Simulation summary

- La₂GaAl₂Sn (Imm2, No. 44): PET-MAD-S 1.6 (machine-learned potential) cell volume per atom 25.6 Å3/atom